First-principles data

Calculations on PbMoO₃(SeO₃) (P1̄, No. 2) with r2SCAN yield a Bader volume averaged over Pb sites of 20.9 Å3, a Bader volume averaged over Mo sites of 9.1 Å3, a Bader volume averaged over Se sites of 15.2 Å3 and a Bader volume averaged over O sites of 14.5 Å3.
With r²SCAN+U shifted to the HSE06 gap, we obtain for YCoB5O10 (P21/c) a lowest photon energy with direct absorption coefficient α_dir ≥ 1 μm⁻¹ of 5.06 eV, a computed absorption onset relative to the band gap of 0.01 eV, a lowest photon energy with direct absorption coefficient α_dir ≥ 10 μm⁻¹ of 7.71 eV, a direct optical absorption coefficient α at λ = 589 nm of 0.00 per μm and an ideal solar cell efficiency for a 0.5 μm thick absorber with direct absorption only of 0.0 %.
Calculations on the potassium sodium hafnium chloride KNaHfCl₆ (P3̄1c, No. 163) with r²SCAN+rVV10 shifted to the HSE06 gap yield a lowest photon energy with direct absorption coefficient α_dir ≥ 1 μm⁻¹ of 5.78 eV, a computed absorption onset relative to the band gap of 0.01 eV, a lowest photon energy with direct absorption coefficient α_dir ≥ 10 μm⁻¹ of 5.83 eV, a direct optical absorption coefficient α at λ = 589 nm of 0.00 per μm and an ideal solar cell efficiency for a 0.5 μm thick absorber with direct absorption only of 0.0 %.
Calculations on Hf3Cu8 (Pnma) with r2SCAN yield an optical absorption per unit volume of a small spherical particle in water between 400 and 700 nm of 17 μm²/μm³ and an optical absorption per unit volume of a small spherical particle in water between 700 and 1350 nm of 4.3 μm²/μm³.
Calculations on VO2(B) (C2/m) with r²SCAN+U yield a C44 of 61.9 GPa, a C55 of 49.2 GPa, a C66 of 55.6 GPa, a C15 of -6.1 GPa, a C25 of -3.2 GPa and a C35 of -10.0 GPa.
With r²SCAN shifted to the HSE06 gap, we obtain for the potassium sodium titanium fluoride KNaTiF₆ (P312, No. 149) a refractive index extrapolated to infinite wavelength of 1.43, a high-frequency relative permittivity of 2.04, a 589 nm refractive index of 1.44, a long-wavelength birefringence of 0.009, a birefringence at 589 nm of 0.009 and a constringence of 54.
Calculations on PdAuGa2 (P21/m) with r2SCAN yield an optical absorption per unit volume of a small spherical particle in water between 400 and 700 nm of 15 μm²/μm³ and an optical absorption per unit volume of a small spherical particle in water between 700 and 1350 nm of 4.4 μm²/μm³.
With r2SCAN, we obtain for the lanthanum zinc germanide La₂Zn₃Ge (Fmmm, No. 69) a mean Bader effective charge Q_B of La of 1.42 e, a mean Bader effective charge Q_B of Zn of -0.53 e and a mean Bader effective charge Q_B of Ge of -1.26 e.
With r2SCAN, we obtain for the calcium indium germanide Ca₃In₂Ge₄ (C2/m, No. 12) an avg. Im ε_inter for λ from 800 to 2500 nm of 15.
Calculations on intermetallic La₂Rh₂Au (P4/mbm, No. 127) with r2SCAN yield a real permittivity ε′ at 633 nm of 0.40 and an imaginary part of the dielectric function at 633 nm of 26.
With r2SCAN, we obtain for the lanthanum ruthenium silicide La₂RuSi₃ (Fmmm, No. 69) a C44 of 20.4 GPa, a C55 of 56.8 GPa and a C66 of 29.7 GPa.
Calculations on intermetallic Ti₂Zn₂Al (Cmmm, No. 65) with r2SCAN yield a magnetic moment of 0.34 μ_B/atom.
Calculations on ZnGe₁₃Si₁₇P (P1, No. 1) with r2SCAN yield a cell volume per atom of 21.1 Å³ per atom.
Calculations on calcium bromide chloride (P2₁/m, No. 11) with r²SCAN+rVV10 yield a hole density-of-states effective mass of 1.9 m₀, a N_v at room temperature of 6.3e+19 cm^-3 and a valence-band separation E_v1 − E_v2 of 0.30 eV.
With r²SCAN shifted to the HSE06 gap, we obtain for K₃IF₈ (I4/mmm, No. 139) a n_⊥c (λ = 589 nm) of 1.64 and a refractive index n_c at 589 nm of 1.65.
With r2SCAN, we obtain for Ag₃PSe₄ (Pmn2₁, No. 31) a m*_DOS (electrons) of 0.19 m₀, a conduction-band effective DOS at room temperature of 2.1e+18 cm^-3, an energy difference between the first and second conduction bands of 0.70 eV, a hole effective mass m_h* of 1.1 m₀, a hole density-of-states effective mass of 2.6 m₀ and a N_v at room temperature of 1.1e+20 cm^-3.